Computed values

Compound; Symmetry; Theory; Remark; Result
orthorhombic SrCa₃Sc₂Ag₈Ge₆; Fmm2; PET-MAD-S 1.6 (machine-learned potential); -; "modulus of rigidity (Hill average) 25.40 GPa; VRH-averaged elastic modulus E 67.45 GPa; maximum zone-centre vibrational frequency of the computational cell 222.1 cm⁻¹; excess enthalpy over a mechanical mixture of P4̄m2 Ca₂ScAg₄Ge₃ and P4̄m2 Sr₂ScAg₄Ge₃ 2.380 meV/atom; Poisson's ratio (Voigt–Reuss–Hill average) 0.328; longitudinal wave velocity of the polycrystalline aggregate 4.008 km s⁻¹"
orthorhombic Mn₆Fe₂Co; Immm; PET-OMat-S (machine-learned potential); -; "modulus of rigidity (Hill average) 71.37 GPa; VRH-averaged elastic modulus E 189.6 GPa; maximum zone-centre vibrational frequency of the computational cell 277.8 cm⁻¹; Poisson's ratio (Voigt–Reuss–Hill average) 0.328; longitudinal wave velocity of the polycrystalline aggregate 5.806 km s⁻¹; transverse elastic wave velocity in the polycrystal 2.935 km s⁻¹"
monoclinic FeCo₃B₄; Cm; PET-OMat-S (machine-learned potential); -; "modulus of rigidity (Hill average) 136.3 GPa; VRH-averaged elastic modulus E 353.3 GPa; maximum zone-centre vibrational frequency of the computational cell 668.2 cm⁻¹; excess enthalpy over a mechanical mixture of Cmcm FeB and Cmcm CoB 10.32 meV/atom; Poisson's ratio (Voigt–Reuss–Hill average) 0.296; longitudinal wave velocity of the polycrystalline aggregate 8.019 km s⁻¹"
orthorhombic Ca₄Mn₅CuNi₂As₈; Fmm2; PET-OMat-S (machine-learned potential); -; "modulus of rigidity (Hill average) 17.03 GPa; VRH-averaged elastic modulus E 47.23 GPa; maximum zone-centre vibrational frequency of the computational cell 290.4 cm⁻¹; excess enthalpy over a mechanical mixture of P4̄m2 Ca₂Cu₃NiAs₄ and P4̄m2 Ca₂Mn₃NiAs₄ -10.48 meV/atom; Poisson's ratio (Voigt–Reuss–Hill average) 0.387; longitudinal wave velocity of the polycrystalline aggregate 4.034 km s⁻¹"
Cs2BaCdHgS4; Cm; DFT-PBEsol; -; "modulus of rigidity (Hill average) 12.76 GPa; VRH-averaged elastic modulus E 32.18 GPa; maximum zone-centre vibrational frequency of the computational cell 281.3 cm⁻¹; excess enthalpy over a mechanical mixture of C2/m Cs₂BaCd₂S₄ and C2/m Cs₂BaHg₂S₄ -0.439 meV/atom; Poisson's ratio (Voigt–Reuss–Hill average) 0.261; longitudinal wave velocity of the polycrystalline aggregate 2.809 km s⁻¹"
monoclinic HfZr₄Se₁₀; C2/m; PET-OMat-S+D3(BJ) (machine-learned potential); -; "modulus of rigidity (Hill average) 29.05 GPa; VRH-averaged elastic modulus E 70.52 GPa; Poisson's ratio (Voigt–Reuss–Hill average) 0.214"
monoclinic Ba₂VSeS₃; P2₁; PET-OMat-S (machine-learned potential); -; "modulus of rigidity (Hill average) 11.59 GPa; VRH-averaged elastic modulus E 30.10 GPa; maximum zone-centre vibrational frequency of the computational cell 433.5 cm⁻¹; excess enthalpy over a mechanical mixture of P21/m Ba₂VS₄ and P21/m Ba₂VSe₄ 11.13 meV/atom; Poisson's ratio (Voigt–Reuss–Hill average) 0.299; longitudinal wave velocity of the polycrystalline aggregate 3.155 km s⁻¹"
SnGe2Te6; C2/c; PET-OMat-S (machine-learned potential); -; "modulus of rigidity (Hill average) 7.19 GPa; VRH-averaged elastic modulus E 18.73 GPa; Poisson's ratio (Voigt–Reuss–Hill average) 0.302; longitudinal wave velocity of the polycrystalline aggregate 2.120 km s⁻¹; transverse elastic wave velocity in the polycrystal 1.130 km s⁻¹; Θ_D (elastic) 116.3 K"
monoclinic Ca₂MnFe₃C₄; C2; PET-OMat-S (machine-learned potential); -; "modulus of rigidity (Hill average) 84.81 GPa; VRH-averaged elastic modulus E 220.9 GPa; maximum zone-centre vibrational frequency of the computational cell 778.9 cm⁻¹; excess enthalpy over a mechanical mixture of Fddd CaFe₂C₂ and Fddd CaMn₂C₂ -0.079 meV/atom; Poisson's ratio (Voigt–Reuss–Hill average) 0.302; longitudinal wave velocity of the polycrystalline aggregate 7.625 km s⁻¹"
Mg2SnSiAs4; I-4; PET-OMAD-S (machine-learned potential); -; "modulus of rigidity (Hill average) 22.32 GPa; VRH-averaged elastic modulus E 58.91 GPa; maximum zone-centre vibrational frequency of the computational cell 374.4 cm⁻¹; excess enthalpy over a mechanical mixture of I4̄2d MgSiAs₂ and I4̄2d MgSnAs₂ 1.632 meV/atom; Poisson's ratio (Voigt–Reuss–Hill average) 0.320; longitudinal wave velocity of the polycrystalline aggregate 4.562 km s⁻¹"
BaIrSbO6; P312; DFT-PBEsol; -; "modulus of rigidity (Hill average) 36.72 GPa; VRH-averaged elastic modulus E 97.50 GPa; elastic constant C11 191.5 GPa; elastic constant C12 105.1 GPa; elastic constant C13 55.08 GPa; elastic constant C33 102.8 GPa"
orthorhombic Al₃N₂P; Cmc2₁; DFT-r2SCAN; -; "modulus of rigidity (Hill average) 89.98 GPa; VRH-averaged elastic modulus E 226.8 GPa; Poisson's ratio (Voigt–Reuss–Hill average) 0.261; Vickers hardness H_V from an empirical formula 13.59 GPa; longitudinal wave velocity of the polycrystalline aggregate 9.647 km s⁻¹; transverse elastic wave velocity in the polycrystal 5.489 km s⁻¹"
cubic InGa₃Se₄; Pm3̄m; MACE-MPA-0 (machine-learned potential); -; "modulus of rigidity (Hill average) 25.55 GPa; VRH-averaged elastic modulus E 66.28 GPa; maximum zone-centre vibrational frequency of the computational cell 151.8 cm⁻¹; excess enthalpy over a mechanical mixture of Fm3̄m InSe and Fm3̄m GaSe 8.646 meV/atom; Poisson's ratio (Voigt–Reuss–Hill average) 0.297"
Y4PtCu3; Pmm2; MACE-MPA-0 (machine-learned potential); -; "modulus of rigidity (Hill average) 23.38 GPa; VRH-averaged elastic modulus E 62.85 GPa; Poisson's ratio (Voigt–Reuss–Hill average) 0.344; longitudinal wave velocity of the polycrystalline aggregate 3.762 km s⁻¹; transverse elastic wave velocity in the polycrystal 1.834 km s⁻¹; Θ_D (elastic) 218.5 K"
tetragonal Au₂ZnAt₄; I4̄2m; DFT-PBEsol; -; "modulus of rigidity (Hill average) 6.80 GPa; VRH-averaged elastic modulus E 18.13 GPa; elastic constant C11 24.12 GPa; elastic constant C12 13.66 GPa; elastic constant C13 16.17 GPa; elastic constant C33 22.61 GPa"
monoclinic Rb₆Tl₃As₂P; C2; DFT-PBEsol; -; "modulus of rigidity (Hill average) 7.00 GPa; VRH-averaged elastic modulus E 18.31 GPa; maximum zone-centre vibrational frequency of the computational cell 219.8 cm⁻¹; excess enthalpy over a mechanical mixture of Amm2 Rb₂TlAs and Amm2 Rb₂TlP 0.228 meV/atom; Poisson's ratio (Voigt–Reuss–Hill average) 0.307; longitudinal wave velocity of the polycrystalline aggregate 2.303 km s⁻¹"
tetragonal CaLaS₂; P4/mmm; SevenNet-l3i5 (machine-learned potential); -; "modulus of rigidity (Hill average) 27.90 GPa; VRH-averaged elastic modulus E 73.30 GPa; elastic constant C11 100.3 GPa; elastic constant C12 68.71 GPa; elastic constant C13 27.68 GPa; elastic constant C33 140.7 GPa"
Cs2TiClBr5; I4mm; PET-OMat-S+D3(BJ) (machine-learned potential); -; "modulus of rigidity (Hill average) 6.28 GPa; VRH-averaged elastic modulus E 16.10 GPa; elastic constant C11 22.15 GPa; elastic constant C12 5.30 GPa; elastic constant C13 9.44 GPa; elastic constant C33 18.32 GPa"
orthorhombic Ba₄BiI₅; Immm; MACE-MPA-0 (machine-learned potential); -; "modulus of rigidity (Hill average) 6.88 GPa; VRH-averaged elastic modulus E 18.00 GPa; Poisson's ratio (Voigt–Reuss–Hill average) 0.307; longitudinal wave velocity of the polycrystalline aggregate 2.325 km s⁻¹; transverse elastic wave velocity in the polycrystal 1.226 km s⁻¹; Θ_D (elastic) 110.4 K"
rhombohedral HgGa₄As₄S; R3m; MACE-MPA-0 (machine-learned potential); -; "modulus of rigidity (Hill average) 26.89 GPa; VRH-averaged elastic modulus E 70.07 GPa; elastic constant C11 100.3 GPa; elastic constant C12 39.03 GPa; elastic constant C13 35.00 GPa; elastic constant C33 114.8 GPa"
monoclinic PtIBrCl; C2; PET-OMat-S+D3(BJ) (machine-learned potential); -; "modulus of rigidity (Hill average) 10.33 GPa; VRH-averaged elastic modulus E 26.16 GPa; maximum zone-centre vibrational frequency of the computational cell 292.8 cm⁻¹; excess enthalpy over a mechanical mixture of C2/c PtI₂Br and C2/c PtBrCl₂ 1.302 meV/atom; Poisson's ratio (Voigt–Reuss–Hill average) 0.267; longitudinal wave velocity of the polycrystalline aggregate 2.234 km s⁻¹"
rhombohedral InFe₃Ir₄O₁₄; R3̄m; PET-OMat-S (machine-learned potential); not the ground state; "modulus of rigidity (Hill average) 81.18 GPa; VRH-averaged elastic modulus E 168.3 GPa; maximum zone-centre vibrational frequency of the computational cell 743.7 cm⁻¹; Poisson's ratio (Voigt–Reuss–Hill average) 0.036; longitudinal wave velocity of the polycrystalline aggregate 4.401 km s⁻¹; transverse elastic wave velocity in the polycrystal 3.053 km s⁻¹"
hexagonal Pd₂Sn; P6̄2m; PET-OMAD-S (machine-learned potential); -; "modulus of rigidity (Hill average) 48.70 GPa; VRH-averaged elastic modulus E 131.7 GPa; elastic constant C11 235.4 GPa; elastic constant C12 138.8 GPa; elastic constant C13 118.9 GPa; elastic constant C33 156.9 GPa"
Gd2Ni8SiGe; Immm; MACE-MPA-0 (machine-learned potential); -; "modulus of rigidity (Hill average) 67.10 GPa; VRH-averaged elastic modulus E 175.4 GPa; maximum zone-centre vibrational frequency of the computational cell 362.7 cm⁻¹; excess enthalpy over a mechanical mixture of Cmmm GdNi₄Si and Cmmm GdNi₄Ge -0.643 meV/atom; Poisson's ratio (Voigt–Reuss–Hill average) 0.307; longitudinal wave velocity of the polycrystalline aggregate 5.255 km s⁻¹"
orthorhombic Na₂CdBrCl₃; Amm2; DFT-PBEsol; -; "modulus of rigidity (Hill average) 10.34 GPa; VRH-averaged elastic modulus E 26.03 GPa; maximum zone-centre vibrational frequency of the computational cell 211.5 cm⁻¹; excess enthalpy over a mechanical mixture of Cmmm Na₂CdBr₄ and Cmmm Na₂CdCl₄ -4.265 meV/atom; Poisson's ratio (Voigt–Reuss–Hill average) 0.259; longitudinal wave velocity of the polycrystalline aggregate 3.146 km s⁻¹"
tetragonal MgAg₂SnSe₄; I4̄2m; MACE-MPA-0 (machine-learned potential); -; "modulus of rigidity (Hill average) 11.10 GPa; VRH-averaged elastic modulus E 30.50 GPa; elastic constant C11 47.26 GPa; elastic constant C12 36.69 GPa; elastic constant C13 35.55 GPa; elastic constant C33 51.10 GPa"
tetragonal Pt₁₂CoNi₂; I4/m; SevenNet-l3i5 (machine-learned potential); -; "modulus of rigidity (Hill average) 69.90 GPa; VRH-averaged elastic modulus E 192.5 GPa; elastic constant C11 337.0 GPa; elastic constant C12 212.9 GPa; elastic constant C13 235.9 GPa; elastic constant C33 310.8 GPa"
monoclinic Na₃LiMn₂Br₄Cl₄; Pm; DFT-HSE06; -; "modulus of rigidity (Hill average) 9.17 GPa; VRH-averaged elastic modulus E 23.17 GPa; maximum local spin moment 4.634 Bohr magnetons; excess enthalpy over a mechanical mixture of Pmm2 Li₂MnBr₂Cl₂ and Pmm2 Na₂MnBr₂Cl₂ 3.163 meV/atom; Poisson's ratio (Voigt–Reuss–Hill average) 0.264; longitudinal wave velocity of the polycrystalline aggregate 3.110 km s⁻¹"
Pb3Sn3S4TeSe; Cm; PET-OMAD-S (machine-learned potential); -; "modulus of rigidity (Hill average) 25.21 GPa; VRH-averaged elastic modulus E 65.03 GPa; maximum zone-centre vibrational frequency of the computational cell 215.0 cm⁻¹; excess enthalpy over a mechanical mixture of P3m1 Pb₃Sn₃S₄Se₂ and P3m1 Pb₃Sn₃S₄Te₂ 3.979 meV/atom; Poisson's ratio (Voigt–Reuss–Hill average) 0.290; longitudinal wave velocity of the polycrystalline aggregate 3.511 km s⁻¹"
orthorhombic K₂TeI₂Br₂; Fmmm; PBEsol+D3; -; "modulus of rigidity (Hill average) 6.61 GPa; VRH-averaged elastic modulus E 17.12 GPa; maximum zone-centre vibrational frequency of the computational cell 173.8 cm⁻¹; excess enthalpy over a mechanical mixture of I4/mmm K₂TeI₄ and I4/mmm K₂TeBr₄ -13.77 meV/atom; Poisson's ratio (Voigt–Reuss–Hill average) 0.296; longitudinal wave velocity of the polycrystalline aggregate 2.392 km s⁻¹"
monoclinic Ti₈Ge₄AlSnPb₂; C2/m; MACE-MPA-0 (machine-learned potential); -; "modulus of rigidity (Hill average) 20.85 GPa; VRH-averaged elastic modulus E 57.96 GPa; maximum zone-centre vibrational frequency of the computational cell 276.3 cm⁻¹; Poisson's ratio (Voigt–Reuss–Hill average) 0.390; longitudinal wave velocity of the polycrystalline aggregate 4.129 km s⁻¹; transverse elastic wave velocity in the polycrystal 1.755 km s⁻¹"
rhombohedral Ta₃V₃Nb; R3̄; PET-OMat-S (machine-learned potential); -; "modulus of rigidity (Hill average) 22.83 GPa; VRH-averaged elastic modulus E 65.58 GPa; elastic constant C11 200.1 GPa; elastic constant C12 153.0 GPa; elastic constant C13 159.3 GPa; elastic constant C33 195.5 GPa"